{"formula": "monoclinic Ag2ZnSiS4", "sg": "Pc, #7", "case": "Li_{Zn} defect", "xc": "r2SCAN with HSE06 band edges", "(-1/0) charge transition level above the VBM [eV]": 0.17, "(-1/0) charge transition level below the CBM [eV]": 2.78}